[r2SCAN] Pr4Sn3Sb8 (C2/m), nonmagnetic calculation: average volume per atom = 29.7 Å^3/atom
[r²SCAN+rVV10] KBaBi (Pnma), (011) slab: E_surf = 0.45 J m-2
[r2SCAN] Si11As4 (C2/m): net spin moment = 0.00 μB per atom
[AMSET without the carriers' screening of phonons (r²SCAN's bands fitted to HSE06's, with spin-orbit coupling)] CuTeCl5 (P-1): fraction of electron scattering due to polar phonons in the pure crystal at room temperature = 67 %, ratio of the maximum n-type power factor along the best axis to the worst-axis power factor at the same carrier concentration (AMSET, 300 K) = 3.8, AMSET power factor at room temperature and optimal electron doping along the most favourable axis = 1.7 μW/(cm K²), electrical conductivity at an electron concentration of 10¹⁹ cm⁻³ and 300 K (AMSET) = 1 S/cm, electron mobility at n = 10¹⁹ cm⁻³ and 300 K (AMSET) = 1 cm²/Vs